Computed values

wurtzite GaN doped with 12.5% Sc on the cation sites, zero stress, single Ga<sub>42</sub>Sc<sub>6</sub>N<sub>48</sub> SQS, monodomain state
functional: r2SCAN+rVV10
remark: this method missed its lab check
33 component of the piezoelectric strain tensor d: 4.7 pm/V
31 component of the piezoelectric strain tensor d: -2.2 pm/V
15 component of the piezoelectric strain tensor d: -3.4 pm/V
effective piezoelectric coefficient d33,f of a clamped film along c: 3.27 pm/V

Al-substituted polar orthorhombic HfO<sub>2</sub> with Al on 6.25% of cation sites, having compensating vacancies on 1.56% and uncompensated vacancies on 1.56% of its O sites, σ = 0, Hf<sub>30</sub>Al<sub>2</sub>O<sub>62</sub> SQS (one configuration), monodomain, direction 1 = longest axis, direction 3 = +P defined from the fluorite structure
functional: DFT (PBEsol)
remark: not checked against measurements
33 component of the piezoelectric strain tensor d: -2.3 pm/V
31 component of the piezoelectric strain tensor d: -4.2 pm/V
32 component of the piezoelectric strain tensor d: -1.2 pm/V
15 component of the piezoelectric strain tensor d: -6.2 pm/V
24 component of the piezoelectric strain tensor d: 10.5 pm/V
effective piezoelectric coefficient d33,f of a clamped film along c: -3.80 pm/V

polar orthorhombic (Pca21) HfO2 with Sc on 6.25% of the cation sites and F on 3.12% of the anion sites, stress-free, one quasi-random Hf30Sc2O62F2 cell, single domain, axis 1 the long one and 3 along the polarization as counted from fluorite
functional: r2SCAN+rVV10
remark: not checked against measurements
33 component of the piezoelectric strain tensor d: -1.9 pm/V
31 component of the piezoelectric strain tensor d: -2.6 pm/V
32 component of the piezoelectric strain tensor d: -1.9 pm/V
15 component of the piezoelectric strain tensor d: -2.6 pm/V
24 component of the piezoelectric strain tensor d: 6.0 pm/V
effective piezoelectric coefficient d33,f of a clamped film along c: -3.23 pm/V

wurtzite AlN with Mg on 16.7% of the cation sites and Sn on 16.7% of the cation sites, stress-free, one quasi-random Al32Mg8Sn8N48 cell, single domain
functional: DFT-LDA
remark: the same calculation in r2SCAN+rVV10 missed its lab check
33 component of the piezoelectric strain tensor d: 7.7 pm/V
31 component of the piezoelectric strain tensor d: -3.3 pm/V
15 component of the piezoelectric strain tensor d: -4.6 pm/V
effective piezoelectric coefficient d33,f of a clamped film along c: 5.45 pm/V